Calculated properties

Crystal & System & Method & Remark & Result \\
\hline
pristine Ge(100) in the p(2×2) asymmetric-dimer structure & one impact of a neutral 15 eV Ar atom, at normal incidence, aiming point 0.1 Å from the highest Ge atom, line of incidence 0.10 Å from surface Ge and 1.87 Å from Ge at a depth of 1.6 Å, substrate at 0 K, depths relative to the highest substrate atom, positive into the substrate & r2SCAN molecular dynamics & one trajectory, not a mean & E$_{kin}$ of the projectile at 1.3 fs 15.00 eV; E$_{kin}$ of the projectile at 8.9 fs 14.88 eV; E$_{kin}$ of the projectile at 16.7 fs 14.12 eV; E$_{kin}$ of the projectile at 24.8 fs 10.81 eV; E$_{kin}$ of the projectile at 33 fs 2.61 eV; E$_{kin}$ of the projectile at 46.9 fs 0.58 eV \\
Nb substituting for W next to O substituting for Se in free-standing single-layer 2H-WSe$_2$ & - & r2SCAN+rVV10 & - & most stable charge state for E$_F$ at midgap -1 e \\
amorphous ternary oxide containing gallium and zinc in a mole ratio of 5 to 1 & O atom (neighbours Ga at 1.88 Å (which has 5 O), Zn at 1.91 Å (4 O), Ga at 2.01 Å (5 O)), quenched structure 3, no defects & HSE06 ΔSCF on r2SCAN geometries & not checked against measurements; a learned potential made the glass & XPS chemical shift ΔE$_b$ of the O 1s level relative to its mean in the defect-free film -0.79 eV \\
H$_3$PO$_4$-assisted hydrolysis of the Si–N bond in the silicon nitride cluster model Si(NH$_2$)$_3$-NHSiH$_3$ in aqueous solution & explicit solvation by 3 further H2O, 1 mol dm⁻³ etchant, by an associative mechanism & LC-ωPBE-D3(BJ)/SMD//B3LYP-D4 & this method missed its lab check; probably overstates the barrier, as another protonated group would leave first; a lower path may exist; ωB97M-V's Si-N barriers are far below those from measured etch rates & largest free energy barrier at 25 °C measured from the reactants or any preceding minimum 40.2 kJ mol⁻¹; log₁₀(k$_{TST}$/s⁻¹) per bond (25 °C, [etchant] = 1 M) 5.7 \\